HSE06@PBE gives BaSrF2Cl2 (space group Imma, no. 74) a calculated electronic band gap of 7.08 eV.
In the lab, In (I4/mmm) shows a mean surface energy of 0.674 J/m² (high temperature, near melting point). DFT (r2SCAN) predicts that the (111) surface of In (space group Im-3m) (20.4 Å film) (remark: doubtful) has a specific surface energy of 0.27 J/m2.